First-principles data

## orthorhombic TlGeI3 [Pnma, no. 62], (010) surface plane, 4.3 Å thick layer
DFT-r2SCAN results
calculated E_gap: 2.93 eV

## PbSe2 [I4/mcm], (100) surface, 9.6 Å film
DFT-r2SCAN results
electron affinity: 4.69 eV